formula	symmetry	case	method	remark	result
intermetallic Ca2MgCoRh	C2/c	-	DFT-PBEsol	-	mean atomic volume 21 Å^3/atom
Ba2N2F	C2/c	(010) surface, 6.2 Å film	BLYP	-	DOS near E_F (about ±0.2 eV) 0.501 states/eV per atom
intermetallic TiW2MoAl12	Pmm2	-	LAK	-	DOS near E_F (about ±0.4 eV) 0.347 states/eV per atom
titanium aluminum sulfide Ti17AlS18	R3m	-	DFT-PBEsol	-	DOS near E_F (about ±0.4 eV) 0.365 states/eV per atom
intermetallic Ba5Ca (110) surface	Amm2	9.1 Å thick film	DFT-HSE06	doubtful: the cells may differ in a second way, such as a distortion that only some of them made, so their differences needn't come from the stated change	workfunction 2.3 eV
barytocalcite Ba0.5Ca0.5CO3 (010) surface	-	7.8 Å thick film	DFT-r2SCAN	-	surface energy 0.8 J/m^2
Y2C3N6	R-3c	barium-on-yttrium substitution, site fraction 1/8	DFT-PBEsol	-	net spin magnetisation per cell 1 μ_B; maximum atom-resolved spin moment 0.052 μ_B
niobium aluminum carbide Nb3Al2C	P4132	(001) slab, 3.5 Å thick film	DFT-r2SCAN	-	surface energy 2.7 J/m^2
aluminum bismuth sulfide AlBiS2	R-3m	(11-20) slab, 5.2 Å thick film	DFT-HSE06	-	electron affinity (EA) 4.9 eV
thallium rhenium chloride Tl2ReCl6	Fm-3m	zinc-on-thallium substitution, site fraction 1/8	DFT (LDA)	not the ground state	net spin magnetisation per cell 11 μ_B; maximum atom-resolved spin moment 2.061 μ_B
HfSnGe2O8	Imm2	-	HISS	-	calculated lowest direct band-gap energy E_dir 4.637 eV
RbAg2PS2Se2	C2	zinc-on-silver substitution, site fraction 1/8	MACE-MPA-0 (machine-learned potential)	-	ΔE_sub -0.5 eV